monoclinic Ta3W3Mo (Cm, monoclinic) | LAK | DOS near EF (about ±0.4 eV) 0.631 states/eV per atom
orthorhombic Mg2YIn3(1 0 0) slab (Cmmm, orthorhombic), 9.0 Å film | DFT-HSE06 | workfunction 3.87 eV
trigonal MnHfSb2 (P-3m1, trigonal) | DFT-HSE06 (remark: doubtful: it includes the strain energy of another functional's geometry) | ΔHf -0.38 eV atom⁻¹
monoclinic Sb2S3 (P2_1/m, monoclinic), ultrathin sheet, 1 layer | rVV10 | conduction band minimum below the vacuum level 4.31 eV
orthorhombic Y3Sn2Ge2 (Cmcm, orthorhombic) | DFT-PBEsol | ΔHf -0.83 eV atom⁻¹
orthorhombic Pb2CdS3(1 0 0) slab (Imm2, orthorhombic), 10.6 Å film | DFT (LDA) | ionisation energy 4.65 eV
monoclinic Co5NiAg2 (Cm, monoclinic) | PBEsol+DMFT | largest persistent d-electron local moment in the paramagnet 1.200 Bohr magnetons | largest instantaneous d-shell magnetic moment 1.720 Bohr magnetons
monoclinic In3GaSe4 (Pm, monoclinic), ultrathin sheet, 2 layers | PBEsol+D3 (remark: doubtful) | conduction band minimum below the vacuum level 4.71 eV
CaY2Zn2, film with its surfaces parallel to the (100) planes, about 12 Å thick (on the ordered crystal's own axes) | DFT-r2SCAN | DOS near EF (about ±0.2 eV) 0.956 states/eV per atom
rhombohedral K3InF4 (R3m, rhombohedral) | PET-MAD-S 1.6+D3(BJ) (machine-learned potential) | ΔHf -2.71 eV atom⁻¹
orthorhombic Fe2Co2Pd4AsP3 (Fmm2, orthorhombic) | OFR2 (remark: doubtful: it includes the strain energy of another functional's geometry) | ΔHf -0.47 eV atom⁻¹
monoclinic Co4PtNiAl2 (C2/m, monoclinic), Sn replacing Al, 1 in 8 | DFT-HSE06 | DOS near EF (about ±0.4 eV) 0.245 states/eV per atom | spin polarization near the Fermi level 6.98 % | net spin magnetization integrated over the cell 31.08 Bohr magnetons | maximum local spin moment 2.084 Bohr magnetons